formula & space group & system & theory & remark & result \\
\hline
TaNb2Mo3 & P2/m & - & DFT (r2SCAN) & - & density of states within about 0.4 eV of the Fermi level 0.703 states/eV per atom \\
Ti2Ag & I4/mmm & Ru_Ag, 1 in 9 & hybrid DFT (HSE06) & - & density of states within about 0.4 eV of the Fermi level 0.397 states/eV per atom \\
Hf5TaC6 & - & (010) film, about 15 Å thick ({110} on the underlying cubic axes), with B for the outermost C & DFT (PBEsol) & - & density of states within about 0.2 eV of the Fermi level 0.324 states/eV per atom \\
FePd3 & I4/mmm & neutral Fe vacancy, 32-atom cell, Fe-rich & DFT (r2SCAN) & doubtful: it includes the strain energy of another functional's geometry & defect formation energy 1.84 eV \\
MoPd2 & R-3m & (0001) surface, 20.2 Å film & BLYP & - & surface energy 0.68 J/m² \\
RhSn4 & P4/nbm & - & DFT (r2SCAN) & - & lattice constant a 6.324 Å; lattice constant c 5.822 Å; density 8.242 g/cm³; mean distance to the nearest neighbour 2.756 Å; shortest distance between two atoms 2.756 Å \\
YSc3C2S2 & P3m1 & - & WC & - & calculated gap between filled and empty levels 0.000 eV \\
Sc2ZrGaN & P4/mmm & neutral Ga vacancy, 40-atom cell & DFT (r2SCAN) & - & density of states within about 0.4 eV of the Fermi level 0.550 states/eV per atom \\